| Compound | Functional | Shortest interfacial contact distance [Å] | Interfacial dipole [eV] |
|---|---|---|---|
| P6_222 NbSi2 (0001) on F-43m CdSe (110) | r²SCAN+rVV10 | 2.62 | -0.68 |